bare anatase TiO2(101), F atom (bonded to Ti of the surface; F-surface Ti 1.95 Å) of reacted NF3 (split into NO (with O from the slab, with no bond to the surface) and 3 × F (on Ti)), coverage 0.86 per nm² | HSE06 ΔSCF on r2SCAN+rVV10 geometries (remark: not checked against measurements; other products may be lower; less sure, as electrons probably drifted into a level that the hole pulls down) | F 1s binding energy minus that of F bonded to N in gaseous NF3: -5.02 eV